## Mg2SiSe6S, sheet
HSE06@PBE results
remark: doubtful
ionization energy: 6.5 eV

## HfSn2S5Se, sheet
DFT-PBEsol results
remark: doubtful
ionization energy: 6.3 eV

## GaS (gallium monosulfide), sheet
DFT-HSE06 results
ionization energy: 6.9 eV

## ordered W0.5Mo0.5O3, sheet
PBEsol+U results
remark: doubtful
ionization energy: 7.9 eV

## WCrO6, sheet
DFT (LDA) results
remark: doubtful
ionization energy: 9.3 eV

## Bi4Sb2Te9, sheet, in-plane strain: -1%, biaxial
DFT-PBEsol results
ionization energy: 5.1 eV

## InSe (indium(II) selenide), sheet
HSEsol results
ionization energy: 6.6 eV

## ordered In0.5Ga0.5Se, sheet, in-plane strain: +0.75%, biaxial
PBE0@PBE results
remark: doubtful
ionization energy: 6.7 eV

## GaSbSeTe2, sheet
DFT-PBE results
remark: doubtful
ionization energy: 5.1 eV

## ordered Hf0.75Zr0.25Se2, sheet, uniaxial Δa/a0 = +3%, with a the shortest lattice vector
DFT-PBEsol results
ionization energy: 5.6 eV

## WS2, sheet, +0.5% uniaxial strain in its plane, at right angles to a shortest lattice vector
DFT-PBE results
ionization energy: 5.7 eV

## Tl2Ga2SSe3, sheet
PBE+D3(BJ) results
remark: doubtful
ionization energy: 6.3 eV

## Sb2STe2, sheet, in-plane strain: -0.75%, biaxial
DFT-HSE06 results
remark: doubtful
ionization energy: 4.9 eV

## ordered MoTe1.5S0.5, sheet
PW91 results
remark: doubtful
ionization energy: 4.8 eV

## W3S5Te, sheet, in-plane strain: +1.5%, biaxial
DFT-r2SCAN results
remark: doubtful
ionization energy: 5.2 eV

## ordered GeS0.75Se0.25, sheet
DFT-HSE06 results
ionization energy: 4.9 eV